Simulation summary

SrSn2 (P6/mmm) / r²SCAN / density 5.431 g/cm³ / mean distance to the nearest neighbour 3.160 Å / lattice constant a 5.019 Å / lattice constant c 4.556 Å / mean distance from the Sn site to its 3 nearest neighbours 2.898 Å
ScHO₂ (Cmc2₁) / r2SCAN+D3(BJ) / density 3.093 g/cm³ / mean distance to the nearest neighbour 1.536 Å / lattice constant a 3.249 Å / lattice constant b 12.78 Å / lattice constant c 4.033 Å / shortest distance from Sc to another atom 2.075 Å [experiment: ScHO2 (orthorhombic, Cmcm): density 3020 kg/m³]
SiC (P63/mmc) / GGA-PBE / density 3.929 g/cm³ / mean distance to the nearest neighbour 2.039 Å / lattice constant a 2.870 Å / lattice constant c 4.753 Å / shortest distance from Si to another atom 2.039 Å [experiment: SiC (4-layer polytype, P63mc): density 3.19 g/cm³ (ceramic, sintered, mixed 4H/6H, powder with 0.22 wt% O)]
GaB₂N₂As (P3m1) / GGA-PBEsol / density 5.203 g/cm³ / mean distance to the nearest neighbour 1.774 Å / lattice constant a 3.075 Å / lattice constant c 7.570 Å / mean distance from the As site to its 4 nearest neighbours 1.987 Å
PbAl₂TiO₆ (P4/mmm) / r²SCAN / density 6.749 g/cm³ / mean distance to the nearest neighbour 1.967 Å / lattice constant a 3.674 Å / lattice constant c 7.383 Å / mean distance from the Ti site to its 12 nearest neighbours 2.476 Å
Au₂ClBr (P4/mmm) / GGA-PBE / density 9.851 g/cm³ / mean distance to the nearest neighbour 2.988 Å / lattice constant a 3.559 Å / lattice constant c 6.777 Å / mean distance from the Au site to its 14 nearest neighbours 3.237 Å
Sr₃Nb₂SnO₉ (P4/mmm) / GGA-PBE / density 5.780 g/cm³ / mean distance to the nearest neighbour 2.203 Å / lattice constant a 4.073 Å / lattice constant c 12.32 Å / mean distance from the Nb site to its 6 nearest neighbours 2.037 Å
TaGe (I4̄m2) / GGA-PBEsol / density 12.03 g/cm³ / mean distance to the nearest neighbour 2.574 Å / lattice constant a 4.946 Å / lattice constant c 2.861 Å / mean distance from the Ta site to its 6 nearest neighbours 2.670 Å
RbOs₂O₆ β-pyrochlore, -3% uniaxial strain parallel to [001] / GGA-PBEsol / density 7.236 g/cm³ / mean distance to the nearest neighbour 2.032 Å / shortest distance from Os to its first shell of neighbours 1.901 Å / longest distance from Os to its first shell of neighbours 1.922 Å / mean transverse strain 0.900 %
ZrSi₃O₈ (Pm) / GGA-PBE / density 2.947 g/cm³ / mean distance to the nearest neighbour 1.699 Å / lattice constant a 5.600 Å / lattice constant b 3.678 Å / lattice constant c 8.304 Å / β of the conventional cell 90.08 °
Ga₄SeTe₅ (Cm) / rVV10 / density 5.739 g/cm³ / mean distance to the nearest neighbour 2.761 Å / lattice constant a 16.27 Å / lattice constant b 4.047 Å / lattice constant c 8.824 Å / β of the conventional cell 97.16 °
ZnSnN2 (Pca21) / GGA-PBE / density 6.260 g/cm³ / mean distance to the nearest neighbour 2.049 Å / lattice constant a 5.900 Å / lattice constant b 6.870 Å / lattice constant c 5.552 Å